Calculated properties

As-substituted 2H-MoTe₂ (P63/mmc, 6.25% of the Te sublattice, 1.6×10²¹ dopants/cm³), non-SOC calculation, bulk layered phase, ordered array of charge-neutral dopants, undoped lattice constants from r2SCAN+rVV10 | LAK on r²SCAN+rVV10 geometries (remark: not checked against measurements; its carriers are neither clearly free nor bound; the valence band edge is ill-defined) | theoretical in-gap impurity band centroid above the valence band edge 0.07 eV | theoretical in-gap impurity band minimum (energy above the VBM) -0.23 eV | theoretical E_max(in-gap impurity band) − E_v 0.44 eV | fractional occupation of the impurity band in the band gap 50 % | percentage arsenic character of the dopant-induced band in the gap 8 % | proportion of the impurity-induced gap states on the arsenic atom's nearest neighbours 49 %
MgZnO₂, Pmc2₁ phase, with 12.5% of Mg replaced by Zr (2.6 × 10^21 cm^-3), ordered alloy, charge-neutral dopants repeated periodically, cell at the pristine-host r2SCAN lattice, dopant site symmetry m (Cs), spin-orbit omitted | DFT-r2SCAN (remark: not checked against measurements; the host is distorted throughout the cell; another form is close in energy, and other methods may prefer it) | theoretical in-gap impurity band centroid above the valence band edge 3.03 eV | theoretical in-gap impurity band minimum (energy above the VBM) 2.28 eV | theoretical E_max(in-gap impurity band) − E_v 3.27 eV | fractional occupation of the impurity band in the band gap 100 % | percentage zirconium character of the dopant-induced band in the gap 11 % | proportion of the impurity-induced gap states on the zirconium atom's nearest neighbours 17 %
SiGe (space group F-43m) doped with 7.3×10²⁰ cm⁻³ Cd occupying 3.12% of the Si sublattice, periodically doped ordered alloy, neutral impurities, r2SCAN cell parameters from before doping, excluding SOC | DFT-r2SCAN (remark: not checked against measurements; its carriers are neither clearly free nor bound; the valence band edge is ill-defined) | theoretical in-gap impurity band centroid above the valence band edge 0.11 eV | theoretical in-gap impurity band minimum (energy above the VBM) -0.07 eV | theoretical E_max(in-gap impurity band) − E_v 0.35 eV | fractional occupation of the impurity band in the band gap 31 % | percentage cadmium character of the dopant-induced band in the gap 11 % | proportion of the impurity-induced gap states on the cadmium atom's nearest neighbours 29 %
4H-SiC (space group P6₃mc) with 1.56% of the Si atoms replaced by S (7.6×10²⁰ cm⁻³), neutral dopants in a periodic supercell, hexagonal site with 4 C neighbours, lattice fixed at the undoped host's r2SCAN values, site symmetry m, without spin-orbit coupling | TASK on r²SCAN geometries (remark: not checked against measurements; another form is close in energy, and other methods may prefer it) | theoretical in-gap impurity band centroid above the valence band edge 1.20 eV | theoretical in-gap impurity band minimum (energy above the VBM) 1.08 eV | theoretical E_max(in-gap impurity band) − E_v 1.29 eV | fractional occupation of the impurity band in the band gap 100 % | percentage sulfur character of the dopant-induced band in the gap 24 % | proportion of the impurity-induced gap states on the sulfur atom's nearest neighbours 39 %